First-principles data

Calculations on NiPtGeSi(110) (space group P4mm) (4.7 Å slab) with DFT-PBEsol yield a workfunction of 4.9 eV. Calculations on an arsenic substitutional on selenium (AsSe) (site 2 of 6) in MoWSe3Te (space group P3m1) (1 of 18 replaced) with PBE+D3(BJ) yield a lattice constant a of 3.335 Å, a lattice parameter c of 25.60 Å, a mean dopant-site bond length (CN = 3) of 2.526 Å and a relative variation of the volume per atom of -0.829 %. With MACE-MPA-0 (machine-learned potential), we obtain for a neutral chlorine monovacancy (VCl) in Tl3ClBr2 (space group P-6m2) (-2.4% biaxial epitaxial strain on (0001) (ordered-phase indexing), 24-atom simulation cell, elemental phases as reference) a formation energy E_f of 2.2 eV. Calculations on a gallium substitutional on silicon (GaSi) in Hf3Si3N8 (space group R3) (1 of 6 replaced) with DFT-PBEsol yield a mean dopant-site bond length (CN = 4) of 2.001 Å and a relative variation of the volume per atom of -1.938 %. Calculations on HgZnMg2STe3 (space group Pmm2) with PET-MAD-S 1.6 (machine-learned potential) yield a formation energy from the elements of -0.8 eV/atom. With DFT-PBE, we obtain for Zn substituting for Al in B2 AlRh (space group Pm-3m) (1 in 16) a lattice constant a of 3.002 Å, a mean dopant-site bond length (CN = 8) of 2.626 Å and a relative variation of the volume per atom of 0.013 %. Calculations on Cd4LaNaP4 (space group P2/m) with DFT (LDA) (remark: doubtful) yield an electron effective mass m* of 0.20 mₑ. Calculations on ilmenite TiNiO3 (space group R-3) with DFT-PBE yield a largest local magnetic moment (spin contribution) of 1.518 μB. As measured, it has an ordered moment of 2.3 μB (for Ni, neutron diffraction).